Task: estimate the r2SCAN result for a (110)-oriented surface of Cu1 Ti1 Zr2 (space group P4/mmm) (thickness t = 6.5 Å).
Answer: surface formation energy 1.76 J/m2

Task: estimate the EV93 result for a neutral Te-on-Au antisite in Co2AuTe4 (space group I41/amd) (28-atom cell).
Answer: near-Fermi-level density of states (DOS, window half-width ≈ 0.4 eV) 0.429 states/eV per atom